First-principles data

We ran r2SCAN on neutral antisite As on the P sublattice (next to 4 Al) in trigonal GaAl3P2As2 [P3m1] (32-atom cell) and found that its mean outward shift of the defect site's first shell of neighbours is 0.051 Å and its largest shift of a host atom is 0.062 Å.
We ran optB86b-vdW on a 2D sheet of SiBiTe3 and found that its electron affinity is 4.14 eV.
We ran LDA on orthorhombic Cs2ZnCl2F3 [Cmmm] and found that its volume is 20.5 Å³ per atom.
We ran GW (G0W0@r²SCAN) on monoclinic Tl5Br4I [C2/m] and found that its computed band gap is 3.48 eV.
When monoclinic ScIn2AlN4 [Pm] is calculated with WC, the computed band gap is 1.18 eV.
We ran LDA on the cubic Se (111) surface [Pm-3m] (9.7 Å film) and found that its surface energy is 0.48 J/m². Experimentally, Se (P3121) has a mean surface energy of 0.291 J/m² (sessile drop).
When the monoclinic Bi2InS4I (010) surface [C2/m] (9.8 Å film) is calculated with HISS+SOC, the electron affinity is 4.31 eV.
When the (001) surface of TlCdBr3 [Pnma] (22.8 Å film) is calculated with r2SCAN, the computed band gap is 3.25 eV.
We ran LDA on Hg substituting for Zn in monoclinic PdAu2Cu2Zn2 [C2/m] (1 in 8) and found that its density of states within about 0.4 eV of the Fermi level is 0.300 states/eV per atom.
When monoclinic V2OH2F2 [C2/c] is calculated with PBEsol, the mean electron effective mass is 2.08 electron masses.
When ThCr2Si2-type NpFe2Ge2 is calculated with PET-OMat-S (machine-learned potential), the volume is 16.0 Å³ per atom.
When the orthorhombic MgZnS2 (110) surface [Pmn2_1] (10.1 Å film) is calculated with PET-OMAD-S (machine-learned potential), the surface energy is 0.49 J/m².
When orthorhombic LaSc2Ga4 [Immm] is calculated with WC (remark: doubtful: it includes the strain energy of another functional's geometry), the formation energy is -0.63 eV per atom.
When the rhombohedral La2ZnVO6 (11-20) surface [R-3] (5.6 Å film) is calculated with PBEsol, the surface energy is 0.82 J/m².
When a neutral Pd monovacancy (site 3 of 5) in tetragonal VPd14Ga [P4/mmm] (32-atom cell) is calculated with PBEsol, the density of states within about 0.4 eV of the Fermi level is 1.167 states/eV per atom, the spin polarisation near the Fermi level is 7.66 %, the net spin moment of the cell is 1.357 μB and the largest spin moment on one atom is 0.691 μB.
When monoclinic SrNiSi2 [P2_1/m] is calculated with r2SCAN, the computed band gap is 0.00 eV.